formula  case  theory  remark  Gibbs free energy of the reactant complex relative to the separated reactants at 25 °C [kJ mol⁻¹]  Gibbs free energy of the first transition state (Si-O bond formation and H transfer) relative to the separated reactants at 25 °C [kJ mol⁻¹]  ΔGIM relative to the sum of the isolated reactants (adduct intermediate, T = 25 °C) [kJ mol⁻¹]  Gibbs free energy of TS2 (Si–N bond cleavage) relative to the separated reactants at 25 °C [kJ mol⁻¹]  product-complex free energy at 25 °C, referenced to the free reactants [kJ mol⁻¹]
Si–N bond-breaking reaction between H₃PO₄ and Si(NH₂)₃-NH₂ (silicon nitride in the cluster approximation) under aqueous conditions  2 further explicit waters, etchant at 1 mol/L, associative path  ωB97M-V/SMD//B3LYP-D4  this method missed its lab check  -23.4  -4.1  -86.4  -41.8  -131.5